r2SCAN+rVV10 gives the Li$_{Cd}$ defect (next to 4 Se) in Cd$_4$MgS$_3$Se$_2$ (space group Cm, #8) (1 in 12) a ΔE$_{sub}$ of 0.07 eV.
DFT-LDA predicts that the Cd$_{Ag}$ defect (site 3 of 7) in intermetallic Ag$_7$Al$_3$ (space group Pm, #6) (1 in 28) has a DOS near E$_F$ (about ±0.4 eV) of 0.250 states/eV per atom.
HSE06 hybrid DFT predicts that intermetallic Ir$_4$Pt$_5$ (space group I4/mmm, #139) has a computed band gap E$_g$ of 0.00 eV.
DFT-LDA predicts that GaAl$_2$Cu$_2$NiZrSc$_2$ (space group Amm2, #38) has a DOS near E$_F$ (about ±0.4 eV) of 0.602 states/eV per atom.
DFT (PBEsol) gives a (010) film of Cu2SnS3 (about 11 Å thick (on the ordered crystal's own axes), with O for the outermost S) a ⟨d$_{NN}$⟩ of 2.129 Å, a vertical distance between the top and bottom atoms of 8.569 Å and a substituent–host NN distance in the slab of 1.991 Å.
PET-OMAD-S (machine-learned potential) gives Sc4Ti4Si3Ge (space group I4mm) a bulk modulus B$_0$ of 94 GPa.
optB86b-vdW predicts that A15 V3Ir (space group Pm-3n) has a DOS near E$_F$ (about ±0.4 eV) of 0.857 states/eV per atom.
HISS+SOC gives the intermetallic Ba$_2$ZnAl$_2$(010) surface (space group Immm, #71) (6.8 Å film) (remark: doubtful: it includes the strain energy of another functional's geometry) a surface energy of 0.66 J/m2.
SevenNet-l3i5 (machine-learned potential) predicts that SrMnNiAs$_2$ (strontium manganese nickel arsenide) (space group I-4m2, #119) has an E$_{form}$ of -0.65 eV per atom.
DFT (PBEsol) gives ZrOTe (space group P4/nmm, #129) an electron effective mass of 0.98 m_e.
DFT (PBEsol) predicts that the intermetallic La$_4$PdZn(101) surface (space group P4/mcc, #124) (4.7 Å film) has a DOS near E$_F$ (about ±0.2 eV) of 1.455 states/eV per atom.
r2SCAN+SOC gives the intermetallic Ba$_2$Pt$_4$InSn(10-10) surface (space group P-3m1, #164) (4.0 Å film) a vacuum work function of 2.46 eV.
DFT (PBEsol) predicts that the HgPb$_2$O$_2$Cl$_2$(110) surface (space group C2/m, #12) (7.3 Å film) has a surface energy of 0.31 J/m2.
HSE06 hybrid DFT predicts that Hf6In2S (space group Fm-3m) has a computed widest DOS gap near the Fermi level E$_F$ of 0.237 eV and a computed energy separation between the highest filled and lowest empty states of 0.237 eV.
r2SCAN meta-GGA gives Al$_2$HgInNb$_8$C$_4$ (space group Imm2, #44) a DOS near E$_F$ (about ±0.4 eV) of 0.412 states/eV per atom and an energy relative to the composition-weighted average of Nb$_4$HgAlC$_2$ and Nb$_4$InAlC$_2$ in their P-6m2 forms of -0.960 meV/atom.
r2SCAN meta-GGA gives In$_4$MnMgSe$_3$S$_5$ (space group Cm, #8) (remark: doubtful: it includes the strain energy of another functional's geometry) an E$_{form}$ of -0.89 eV per atom.
PET-OMat-S (machine-learned potential) gives intermetallic Eu$_4$Zn$_7$CuGa$_8$ (space group I-42m, #121) (remark: not the ground state) a V/N of 19.8 Å^3/atom.
DFT (PBEsol) predicts that Ti$_6$BP$_2$ (space group P-62m, #189) has a DOS near E$_F$ (about ±0.2 eV) of 0.341 states/eV per atom, a Hill shear modulus of 119.2 GPa, a VRH Young's modulus of 291.3 GPa, an elastic stiffness c11 of 341.0 GPa, an elastic stiffness c12 of 103.9 GPa and an elastic stiffness c13 of 101.5 GPa.
r2SCAN meta-GGA predicts that the neutral Ca$_{Hf}$ defect in intermetallic CaHfCu$_4$Al$_2$ (space group P-6m2, #187) (32-atom cell) has a DOS near E$_F$ (about ±0.4 eV) of 0.427 states/eV per atom.
DFT (PBEsol) gives a thin (10-10)-oriented layer of intermetallic Ca$_3$PtAl$_3$Sn$_2$ (about 12 Å thick (on the ordered crystal's own axes), with Sr for the outermost Ca) a DOS near E$_F$ (about ±0.2 eV) of 0.491 states/eV per atom.
vdW-DF2 predicts that the C$_{P}$ defect in Mg$_3$Rb$_2$GeP$_4$ (space group C222, #21) (1 in 16) (remark: doubtful: it includes the strain energy of another functional's geometry) has a ΔE$_{sub}$ of 3.05 eV.
M06-SX gives Zn$_6$Mg$_2$S$_5$Se$_3$ (space group P3m1, #156) a computed widest DOS gap near the Fermi level E$_F$ of 2.805 eV and a computed energy separation between the highest filled and lowest empty states of 2.805 eV.
DFT (PBEsol) predicts that Cr2GaC (space group R-3m) has a DOS near E$_F$ (about ±0.4 eV) of 0.913 states/eV per atom, a spin polarization near E$_F$ of 1.64 % and a max. atomic spin moment m$_s$ of 0.660 μ_B.
DFT (PBEsol) predicts that Ba$_2$Cu$_2$HfS$_5$ (barium copper hafnium sulfide) (space group C2/m, #12) has a lowest optical-branch frequency at the BZ center (negative for an imaginary mode) of 52.44 cm-1.
r2SCAN meta-GGA gives a neutral In-on-Te antisite (site 1 of 3) in In3Ga2Te5 (space group C2/m) (30-atom cell) a mean outward relaxation of the nearest neighbours around the defect of -0.051 Å and a maximum atomic displacement in the host lattice of 0.111 Å.
r2SCAN+SOC gives the intermetallic LiZrRhPb(110) surface (space group F-43m, #216) (9.2 Å film) an E$_{vac}$ − E$_{VBM}$ of 3.05 eV.
DFT (PBEsol) gives the neutral V$_{Co}$ defect (next to 4 Co, 4 Ir and 4 Ru) in intermetallic TaRu$_3$IrCo$_3$ (space group P-4m2, #115) (32-atom cell) a DOS near E$_F$ (about ±0.4 eV) of 1.163 states/eV per atom.
r2SCAN+SOC gives Ca substituting for Ti in TiCu2Al (space group Fm-3m) (1 in 8) a DOS near E$_F$ (about ±0.4 eV) of 0.347 states/eV per atom.
r2SCAN+D3(BJ) predicts that the neutral V$_{O}$ defect in SrRuAlO$_6$ (strontium ruthenium aluminum oxide) (space group P312, #149) (27-atom cell, from the pure elements) (remark: doubtful: it includes the strain energy of another functional's geometry) has a formation energy E$_f$ of 0.35 eV.
vdW-DF3-opt2 gives the Cu$_{Nb}$ defect (site 2 of 2) in intermetallic NbIr (space group Pmma, #51) (1 in 12) (remark: doubtful: it includes the strain energy of another functional's geometry) a ΔE$_{sub}$ of 1.13 eV.
HSE06 hybrid DFT predicts that InSc$_6$YSiN$_7$ (space group P1, #1) (close pair) (remark: doubtful: it includes the strain energy of another functional's geometry) has a pairwise interaction energy ΔE$_{int}$ (positive = repulsive) of -4.767 eV.
WC gives Ca$_6$S$_5$ (calcium sulfide) (space group C2/m, #12) a computed lowest direct bandgap of 0.267 eV.